First-principles data

compound; method; remark; vibrational thermal conductivity at 300 K [W/m·K]
Co69Zr7B24 metallic glass; r²SCAN; "a learned potential made the glass; this method failed its lab check"; 0.84
Co60W6B28C6 metallic glass; r²SCAN; "a learned potential made the glass; this method failed its lab check"; 0.79
Fe43Co32B25 metallic glass; r²SCAN; "a learned potential made the glass; this method failed its lab check"; 0.91
Fe78W5P17 metallic glass; r²SCAN; "a learned potential made the glass; this method failed its lab check"; 0.78
amorphous Fe85.4B13.2Hf1.4; r²SCAN; "a learned potential made the glass; this method failed its lab check"; 0.92
amorphous Co62P25B13; r²SCAN; "a learned potential made the glass; this method failed its lab check"; 0.75
Fe69Co15Ta10Zr6 metallic glass; r²SCAN; "a learned potential made the glass; this method failed its lab check"; 0.71
Ni80Al20 metallic glass; r²SCAN; "a learned potential made the glass; some cells are partly ordered; this method failed its lab check"; 0.92
a-Fe55Si45; r²SCAN; "a learned potential made the glass; some cells are partly ordered; this method failed its lab check"; 0.88
amorphous Fe58Co28Zr14; r²SCAN; "a learned potential made the glass; some cells are partly ordered; this method failed its lab check"; 0.83
Co80P20 metallic glass; r²SCAN; "a learned potential made the glass; this method failed its lab check"; 0.86
Fe76Co14B10 metallic glass; r²SCAN; "a learned potential made the glass; some cells are partly ordered; this method failed its lab check"; 1
Co69Y24B7 metallic glass; r²SCAN; "a learned potential made the glass; this method failed its lab check"; 0.60
Co81Nb14Al5 metallic glass; r²SCAN; "a learned potential made the glass; this method failed its lab check"; 0.89
Fe57Co30Ta13 metallic glass; r²SCAN; "a learned potential made the glass; some cells are partly ordered; this method failed its lab check"; 0.69
amorphous Ni74B20Si6; r²SCAN; "a learned potential made the glass; this method failed its lab check"; 0.97
Fe60Co24B16 metallic glass; r²SCAN; "a learned potential made the glass; some cells are partly ordered; this method failed its lab check"; 0.91
Fe68Co19Y13 metallic glass; r²SCAN; "a learned potential made the glass; this method failed its lab check"; 0.75
Fe67Hf5B28 metallic glass; r²SCAN; "a learned potential made the glass; this method failed its lab check"; 0.74
amorphous Co56B35Si9; r²SCAN; "a learned potential made the glass; this method failed its lab check"; 0.86
amorphous Co73Hf13Mo8B6; r²SCAN; "a learned potential made the glass; this method failed its lab check"; 0.68
Co68Nb18Fe14 metallic glass; r²SCAN; "a learned potential made the glass; some cells are partly ordered; this method failed its lab check"; 0.90
amorphous Fe76Si13B9Zr2; r²SCAN; "a learned potential made the glass; this method failed its lab check"; 0.88
amorphous Fe56P24B20; r²SCAN; "a learned potential made the glass; this method failed its lab check"; 0.76